crystal & symmetry & method & result \\
\hline
Nb$_4$VSn$_2$ & No. 166 & r2SCAN & electrons per atom (filled shells, Sn 5p) 2.9; band centre from the Fermi level (filled shells, Sn 5p) -3.28 eV \\
ZrAsTe & No. 71 & r2SCAN & formation energy -1.02 eV/atom \\
CaMg$_9$Ga$_3$ & No. 12 & r2SCAN & formation energy -0.13 eV/atom \\
C36 TaZn2 & P63/mmc & r2SCAN & states at the Fermi level per eV per atom of its element (Ta 5d) 0.66; states at the Fermi level per eV per atom of its element (Zn 3d) 0.013 \\